Simulation summary

1. monoclinic hafnium oxide (#14), Sr-for-Hf substitution (SrHf), total magnetization (μB): 1 for q = +1, 0 for q = 0, metastable minimum for q = 0: DD-r²SCAN + one-dimensional multiphonon theory with HSE06 coupling (remark: the host also self-traps holes; from an extrapolated curve; near or past the s-wave limit, so it only shows fast capture; such values missed their lab check badly, and real capture can be far faster) hole trapping cross-section at 300 K, direct multiphonon mechanism, trap charge 0 before capture 6e-14 cm²